DFT results

We ran r2SCAN on In$_2$MgN$_2$ (P6$_3$/mmc, no. 194) and found that its net moment is 0.00 μB/atom.

We ran HSE06 on In$_3$Li$_2$O$_8$Sb (P4$_3$32, no. 212) and found that its calculated least direct gap is 3.84 eV and its calculated band gap with spin-orbit coupling is 3.85 eV.

When a neutral O vacancy in O$_{11}$Sn$_4$Sr$_4$ (P1, no. 1) is calculated with r2SCAN, the change of the net moment by a vacancy is 0.00 μB.

We ran HSE06 on Ba$_{16}$O$_{48}$RhTi$_{12}$Zr$_3$ (R3m, no. 160) and found that its calculated band gap is 1.67 eV.

We ran r2SCAN+rVV10 on La$_2$PbTe$_4$ (I-42d, no. 122) and found that its net moment is 0.00 μB/atom.

We ran r2SCAN on BaCoSi$_2$ (Cmcm, no. 63) and found that its density is 5.04 g/cm³, its energy above competing phases is 296 meV/atom, its cohesive energy is 4.23 eV/atom and its states at Fermi level is 0.55 per eV per atom.

When the (101) surface of CuAlSiTe4 (I-4) is calculated with r2SCAN+rVV10 (remark: may be polar), the surface energy is 0.61 J/m2.

We ran r2SCAN on O$_2$Sc$_2$Sn (I4/mmm, no. 139) and found that its density is 4.68 g/cm³, its energy above competing phases is 82 meV/atom, its cohesive energy is 6.08 eV/atom and its states at Fermi level is 0.17 per eV per atom.

When AgAsPt$_5$ (P4/mmm, no. 123) is calculated with r2SCAN, the bulk modulus is 207 GPa.

We ran r2SCAN on Hf$_3$Se (Cmcm, no. 63) and found that its energy of formation is -0.64 eV/atom.

We ran the study of doping limits (r2SCAN, against HSE06's band edges) on Cd$_2$Cu$_{10}$Hg$_3$S$_{20}$Sn$_5$ (C2, no. 5) and found that its n-type doping limit below the conduction-band bottom is 0.10 eV and its p-type doping limit above the valence-band top is 0.19 eV.

We ran r2SCAN+rVV10 on a (001) slab of LaRh$_4$Sc$_5$ (P4/mmm, no. 123) and found that its surface energy is 1.16 J/m2.

We ran r2SCAN+rVV10 on ikunolite (Bi$_4$S$_3$) (R-3m, no. 166) and found that its shear modulus is 16 GPa and its Young's modulus is 43 GPa.

We ran r2SCAN on a neutral Fe vacancy in Fe$_2$Ni$_3$ (C2/m, no. 12) (iron-rich environment) and found that its defect formation energy is 1.75 eV.

We ran r2SCAN on rock salt SeZr (Fm-3m, no. 225) and found that its volume is 20.5 Å³/atom.

When orthorhombic magnesium germanium nitride (Pna2$_1$, no. 33) is calculated with derived from a search for surface states (r2SCAN+rVV10) (remark: may differ on a face or cut of like energy), the share of the crystal's semilocal gap that the face keeps is 82 %.